Simulation summary

r2SCAN with HSE06 band edges gives titanium at an interstitial site (Tiᵢ) in silicon carbodiimide nitride (space group Aea2) (remark: a lower state may be missing) an upper limit of the stable charge-state range of 3 e.

DD-RSH-CAM predicts that Rh on Al's site in AlSb (space group F-43m) has an upper limit of the stable charge-state range of 1 e and a lowest stable defect charge state of -2 e.

HSE06 predicts that a ruthenium-on-gallium substitution (Ru_Ga) in ordered Ga₀.₅Al₀.₅Sb (space group P-4m2) (chemically ordered alloy) has an upper limit of the stable charge-state range of 1 e.

r2SCAN with HSE06 band edges gives Hf on Al's site in InAl3As4 (space group P-43m) (an ordered alloy) (remark: a further charge may be stable; this method missed its lab check) an upper limit of the stable charge-state range of 1 e and a lowest stable defect charge state of 0.00 e.

HSE06 predicts that a tungsten-on-zinc substitution (W_Zn) in ordered Mg₀.₅Zn₀.₅Se (space group P-4m2) (chemically ordered alloy) has an upper limit of the stable charge-state range of 2 e and a lowest stable defect charge state of -1 e.

r2SCAN with HSE06 band edges gives a hafnium-on-lead substitution (Hf_Pb) in lead zirconate (space group Pbam) (4-fold oxygen-coordinated 4g site, mean bond distance 2.50 Å) (remark: a further charge may be stable) an upper limit of the stable charge-state range of 2 e and a lowest stable defect charge state of -1 e.

r2SCAN+rVV10 with HSE06 band edges gives a rhenium-on-bismuth substitution (Re_Bi) in paraguanajuatite (bismuth selenide) (remark: a charge may not be stable; a further charge may be stable; this method missed its lab check) an upper limit of the stable charge-state range of 2 e.

HSE06 predicts that Ru on Mg's site in MgZnO2 (space group Pmc21) (an ordered alloy) (remark: a charge may not be stable) has an upper limit of the stable charge-state range of 3 e.

HSE06 predicts that gold at an interstitial site (Auᵢ) in zircon-type ZrSiO₄ (remark: a lower state may be missing; the carriers may be the host's own; a further charge may be stable; this method missed its lab check) has an upper limit of the stable charge-state range of 3 e.

r2SCAN with HSE06 band edges predicts that Hf on Ga's site in luzonite Ga3AlAs4 (space group P-43m) (an ordered alloy) (remark: this method missed its lab check) has an upper limit of the stable charge-state range of 1 e and a lowest stable defect charge state of 0.00 e.

DD-RSH-CAM predicts that Ru on Bi's site in rhombohedral Bi2Te3 (space group R-3m) (remark: this method missed its lab check) has an upper limit of the stable charge-state range of 0.00 e and a lowest stable defect charge state of -1 e.

r2SCAN with HSE06 band edges predicts that a zirconium-on-niobium substitution (Zr_Nb) in ferroelectric lithium niobate (remark: a further charge may be stable; this method missed its lab check) has an upper limit of the stable charge-state range of 1 e.

r2SCAN+rVV10 with HSE06 band edges gives interstitial Ru in Ge4SeS3 (space group P-1) (an ordered alloy) (remark: a lower state may be missing) an upper limit of the stable charge-state range of 2 e and a lowest stable defect charge state of -2 e.

r2SCAN+rVV10 with HSE06 band edges gives a cadmium-on-gallium substitution (Cd_Ga) in zinc-blende gallium antimonide (remark: this method missed its lab check) an upper limit of the stable charge-state range of 0.00 e and a lowest stable defect charge state of -1 e.

HSE06 gives a boron-on-indium substitution (B_In) in ordered In₀.₁₂₅Al₀.₈₇₅N (space group Cm) (chemically ordered alloy) an upper limit of the stable charge-state range of 1 e.

r2SCAN with HSE06 band edges predicts that a cobalt-on-zinc substitution (Co_Zn) in ordered Mg₀.₁₂₅Zn₀.₈₇₅Se (space group F-43m) (ordered compound, not a random alloy, Wyckoff site 4b, 4 × Se at d_avg = 2.47 Å) (remark: this method missed its lab check) has an upper limit of the stable charge-state range of 0.00 e and a lowest stable defect charge state of -1 e.